Computed values

| Formula | Case | Theory | Remark | log10(k_Eyring/s⁻¹) per bond at 80 °C with 1 mol/L etchant |
|---|---|---|---|---|
| Si–Si bond breaking by F⁻ attack on Si(OH)3-SiH3 in water (cluster model for Si) | no further explicit waters, etchant at 1 mol/L, associative path | r2SCAN-D4/SMD//B3LYP-D4 | this method missed its lab check; the change with temperature is unreliable; with so few waters the separated reactants lie too high, so the etchant seems too reactive | 9.1 |